DFT results

Within r²SCAN, CaLaIr4Ga4 (P4/mmm, No. 123) is found to have a Ga 4s orbital occupancy per atom of 1.1, a centre of gravity of the occupied Ga 4s states with respect to the Fermi energy of -7.23 eV, a Ga 4p orbital occupancy per atom of 2.3 and a centre of gravity of the occupied Ga 4p states with respect to the Fermi energy of -3.27 eV.

Within r²SCAN, CaRh2GaGe (I4mm, No. 107) is found to have an optical absorption per unit volume of a small spherical particle in water between 400 and 700 nm of 18 μm²/μm³ and an optical absorption per unit volume of a small spherical particle in water between 700 and 1350 nm of 6.9 μm²/μm³.

Within r²SCAN, BaSrMo2O8 (I-4m2, No. 119) is found to have a pressure coefficient of the band gap dE_g/dP of -9.4 meV/GPa, a calculated band gap volume deformation potential of 0.56 eV, a calculated V(∂Eg^dir/∂V) of -0.08 eV and a bulk modulus of 59.7 GPa.

Within r²SCAN, Au3InBi (P21/m, No. 11) is found to have a NN Au–In separation of 2.77 Å and a NN Au–Bi separation of 2.92 Å.

Ce(SH)2Cl (P21/m, No. 11) was studied in r²SCAN, where its average Bader volume per Ce atom equals 19.6 Å^3, its average Bader volume per H atom equals 7.6 Å^3, its average Bader volume per S atom equals 25.3 Å^3 and its average Bader volume per Cl atom equals 28.4 Å^3.

Within r²SCAN, Ta6FeAl (Pm-3, No. 200) is found to have an electric field gradient Vzz at Ta of 25.1 ×10²¹ V/m², a tantalum electric field gradient (EFG) asymmetry parameter of 0.55, a Ta quadrupolar coupling magnitude of 1925 MHz, a highest Ta NQR frequency of 399 MHz, an electric field gradient Vzz at Fe of 0.00 ×10²¹ V/m² and an electric field gradient Vzz at Al of 0.00 ×10²¹ V/m².

C4H8BNaO4 (C2/c, No. 15) was studied in r2SCAN+rVV10, where its shear modulus G equals 7.2 GPa, its modulus of elasticity equals 18.6 GPa, its Poisson ratio (ν) equals 0.28, its D_calc equals 1.65 g cm⁻³, its bulk modulus equals 11.4 GPa and its universal anisotropy index (5G_V/GR + KV/KR − 6) equals 4.8.

Within r²SCAN, Mg2Ir2Zn3 (C2/m, No. 12) is found to have a volume of 16 Å³/atom.

Within r2SCAN+rVV10, Na4BaBr6 (Cmcm, No. 63) is found to have a convex hull distance ΔE_hull of 20 meV atom⁻¹, a cohesive energy Ec of 3.41 eV atom⁻¹ and a D_calc of 3.78 g cm⁻³.

TaV5Cr6 (Cmmm, No. 65) was studied in r²SCAN, where its free-carrier plasma frequency equals 5.03 eV, its root-mean-square Fermi velocity equals 3.74 ×10⁵ m/s, its figure of merit ρ0λ equals 8.23 ×10⁻¹⁶ Ω m², its smallest principal plasma frequency equals 4.73 eV, its largest principal plasma frequency equals 5.57 eV and its ρλ product along the best axis equals 6.55 ×10⁻¹⁶ Ω m².

Within r²SCAN, PdPtP (Pnma, No. 62) is found to have a palladium 4d density of states at the Fermi energy per eV per palladium atom of 0.25, a platinum 5d density of states at the Fermi energy per eV per platinum atom of 0.26 and a phosphorus 3p density of states at the Fermi energy per eV per phosphorus atom of 0.30.

NaSrCeF6 (P3) was studied in r2SCAN+U shifted to the HSE06 gap, where its E_onset (direct absorption, α = 1/μm) equals 5.56 eV, its calculated E_onset − Eg equals 0.72 eV, its E_onset (direct absorption, α = 10/μm) equals 10.16 eV, its optical absorption coefficient for vertical transitions at a wavelength of 589 nm equals 0.00 per μm and its theoretical maximum power conversion efficiency of a 0.5 μm thick solar cell from direct absorption equals 0.0 %.

Within r2SCAN+rVV10, Cs2Pa2NpSe6 (C2/m, No. 12) is found to have a maximum spin moment within an atomic sphere of 3.69 μB.

rubidium hexafluorohafnate (P-3m1, No. 164) was studied in r²SCAN, where its in-plane (ab) electron effective mass equals 0.92 m_0 and its conduction-band effective mass along c equals 0.88 m_0.

Within HSE06, PbBi2Se4 (R-3m, No. 166) is found to have a calculated Eg^dir of 0.90 eV, a calculated band gap with SOC of 0.21 eV and a calculated direct gap Eg,dir with spin-orbit coupling included of 0.21 eV. In experiments on it, the band gap is 0.32 eV.

Within r2SCAN+rVV10, Fr2PaOCl5 (I4mm, No. 107) is found to have a ΔEf of -2.5 eV atom⁻¹.

Within r2SCAN+rVV10, Sr4Bi2O (I4mm) is found to have a valence-band separation Ev1 − Ev2 of 0.00 eV.

C15H18O4S (P-1, No. 2) was studied in r2SCAN+rVV10, where its C 2p orbital occupancy per atom equals 2.9, its occupied C 2p band center relative to the valence band maximum equals -4.25 eV, its H 1s orbital occupancy per atom equals 0.7, its occupied H 1s band center relative to the valence band maximum equals -4.97 eV, its O 2p orbital occupancy per atom equals 4.6 and its occupied O 2p band center relative to the valence band maximum equals -3.08 eV.

C8H14N2O5 (Cc) was studied in r2SCAN+rVV10, where its convex hull distance ΔE_hull equals 119 meV atom⁻¹, its cohesive energy Ec equals 4.59 eV atom⁻¹ and its D_calc equals 1.50 g cm⁻³.

K2IrBr4F2 (C2/m, No. 12) was studied in r2SCAN+rVV10, where its VB1–VB2 splitting in the spin channel of the VBM equals 0.10 eV.

C17H13N3OS (P21/m, No. 11) was studied in r2SCAN+rVV10, where its valence-band hole effective mass at an angle of 2° to c equals 0.71 m_0, its hole effective mass along the b axis equals 1.8 m_0 and its effective mass of holes at 2° to the bc-plane normal equals 26 m_0.

Y4Mg3Au (P4/mmm, No. 123) was studied in r²SCAN, where its NN Y–Au separation equals 3.12 Å and its NN Y–Mg separation equals 3.26 Å.

lithium azide (C2/m, No. 12) was studied in r²SCAN, where its Pugh ratio (K/G) equals 2.31, its longitudinal sound velocity vL equals 5.73 km/s, its shear wave velocity equals 3.00 km/s, its mean sound speed equals 3.36 km/s, its Debye temperature θD equals 454 K and its lower limit of lattice thermal conductivity equals 1.3 W m-1 K-1.

Within r²SCAN, PtCrSnO6 (P42nm) is found to have a stiffness coefficient c11 of 286 GPa, a stiffness coefficient c12 of 216 GPa, a stiffness coefficient c13 of 169 GPa, a stiffness coefficient c33 of 487 GPa, a stiffness coefficient c44 of 93.5 GPa and a stiffness coefficient c66 of 217 GPa.